Computed values

formula; symmetry; case; theory; remark; vacuum work function [eV]
RhAu₃Cu₄; C2/m, No. 12; (100) face, 6.0 Å film; r2SCAN+SOC; -; 5.0
HfVGe; P4/nmm, No. 129; (100) face, 14.6 Å film; vdW-DF3-opt1; -; 4.3
Pb6Se5Te; C2/m; (010) surface, 6.5 Å film; GAM; -; 4.2
Sc₅Sb₄S; I4/mmm, No. 139; (001) face, 14.2 Å film; DFT-r2SCAN; -; 4.0
SrAgCu; I-4m2, No. 119; (100) face, 8.5 Å film; DFT-r2SCAN; -; 3.1
ordered W₀.₆₂₅Mo₀.₃₇₅; P4/mmm, No. 123; (110) face, 8.9 Å film; HSE12s; -; 4.9
Fe₄Zn₃; I4/mmm, No. 139; (101) face, 8.6 Å film; DFT-HSE06; doubtful; 3.7
YNiSiN; P4/nmm, No. 129; (100) face, 7.2 Å film; mBEEF; -; 3.6
MnN; I4/m, No. 87; (110) face, 15.8 Å film; OFR2; -; 5.2
Ta₂VRu₅; Pbam, No. 55; (100) face, 8.0 Å film; BEEF-vdW; -; 4.4
LaRhGa; -; thin (10-10)-oriented layer, about 12 Å thick (on the ordered crystal's own axes); DFT-HSE06; -; 2.6
MoNi₂; Cmcm, No. 63; (001) face, 10.4 Å film; DFT-PBEsol; -; 5.1
NbIr2Cu; -; (100) film, about 8 Å thick ({110} on the underlying tetragonal axes), with Zn for the outermost Cu; DFT-r2SCAN; -; 4.7
CoSn₄; I4₁/acd, No. 142; (001) face, 11.5 Å film; DFT-HSE06; -; 4.5
Ru₂CuAl₃; P4/nmm, No. 129; (100) face, 4.2 Å film; DFT-PBEsol; -; 4.6
Ta4C2SbAs; P-6m2; (11-20) surface, 8.3 Å film; DFT-HSE06; -; 4.3